N_O with added F near the a-SiO₂/a-InGaZnO₄ interface, distance from interface 1 into the amorphous InGaZnO₄: 1.3 Å
functional: HISS
remark: one site in one model; a metastable level in HSE06; the glass itself may hold the carrier; includes a wider rearrangement of the stack; its depth differs with its charge; the same calculation in HSE06 missed its lab check
E(0/-1) − EV, with EV of amorphous InGaZnO₄: 2.94 eV

N_O with added H near the a-Al₂O₃/a-InGaZnO₄ interface, distance from interface 2 into the amorphous InGaZnO₄: 6.6 Å
functional: HISS
remark: one site in one model; a metastable level in HSE06; the passivant doesn't stay bonded at the defect; includes a wider rearrangement of the stack; the same calculation in HSE06 missed its lab check
E(+1/0) − EV, with EV of amorphous InGaZnO₄: 1.48 eV